Simulation summary

NaGeH3 (sodium germyl) (space group P21/m, No. 11) was studied in SG4, where its mean electronic relative permittivity equals 4.731 and its long-wavelength refractive index (mean over directions) equals 2.175.

Within r2SCAN meta-GGA, the barium scandium fluoride BaScF5 (space group P4/mmm, No. 123) (fixed BaYF5 cell) is found to have a mean electronic relative permittivity of 2.705, a long-wavelength refractive index (mean over directions) of 1.645 and a birefringence (extraordinary less ordinary index) of -0.055.

Within r2SCAN+D3(BJ)-ATM, TiGeO4 (space group I41/a, No. 88) is found to have a mean electronic relative permittivity of 5.906, a long-wavelength refractive index (mean over directions) of 2.430 and a birefringence (extraordinary less ordinary index) of -0.109.

ordered Sr0.5Ca0.5ClBr (space group P-1, No. 2) was studied in r2SCAN meta-GGA, where its mean electronic relative permittivity equals 2.915 and its long-wavelength refractive index (mean over directions) equals 1.707.

Within r2SCAN meta-GGA, Cu2Al2STe3 (space group C2) is found to have a mean electronic relative permittivity of 8.070 and a long-wavelength refractive index (mean over directions) of 2.841.

Mg2AsSbO6 (space group R-3, No. 148) was studied in DFT (PBEsol), where its mean electronic relative permittivity equals 5.295, its long-wavelength refractive index (mean over directions) equals 2.301 and its birefringence (extraordinary less ordinary index) equals 0.218.

Within r2SCAN meta-GGA, ordered LiCl0.5Br0.5 (space group I-42d, No. 122) is found to have a mean electronic relative permittivity of 2.539, a long-wavelength refractive index (mean over directions) of 1.593 and a birefringence (extraordinary less ordinary index) of 0.001.

Within r2SCAN meta-GGA, Ag2Al2TeSe3 (space group C2) is found to have a mean electronic relative permittivity of 6.493 and a long-wavelength refractive index (mean over directions) of 2.548.

Ba2Sr2AsSbI2 (space group P2/m) was studied in DFT (PBEsol) (remark: doubtful), where its mean electronic relative permittivity equals 6.723 and its long-wavelength refractive index (mean over directions) equals 2.593.

Within r2SCAN meta-GGA, Ba3Y4O9 (space group R3) is found to have a mean electronic relative permittivity of 3.902, a long-wavelength refractive index (mean over directions) of 1.976 and a birefringence (extraordinary less ordinary index) of 0.022.

CsRb3Pb4I12 (space group Pm) was studied in DFT (PBEsol), where its mean electronic relative permittivity equals 5.084 and its long-wavelength refractive index (mean over directions) equals 2.255.

Within DFT (PBEsol), CsIrTe2 (space group R-3m) (+1.5% uniaxial strain along [0001]) (remark: doubtful) is found to have a mean electronic relative permittivity of 13.29 and a long-wavelength refractive index (mean over directions) of 3.645.